Computed values

WReS₄ (P6̄m2, #187), at 1 GPa; rev-vdW-DF2; D(E) averaged from about 0.2 eV below to about 0.2 eV above E_F: 0.586 states/eV per atom; spin polarisation in the vicinity of the Fermi level: 7.58 %; maximum local spin moment: 0.207 Bohr magnetons
1T-NbTe₂ (P3̄m1, #164); PBE+D3(BJ); D(E) averaged from about 0.2 eV below to about 0.2 eV above E_F: 0.662 states/eV per atom; average electron speed at the Fermi level: 4.532 10⁵ m/s
CsCl-type LiAg (Pm-3m); PBE+SOC; D(E) averaged from about 0.2 eV below to about 0.2 eV above E_F: 0.291 states/eV per atom
Ti₃HfCN₃ (Amm2, #38), +2.25% (100) biaxial strain, out-of-plane dimension fixed; LDA; D(E) averaged from about 0.2 eV below to about 0.2 eV above E_F: 0.392 states/eV per atom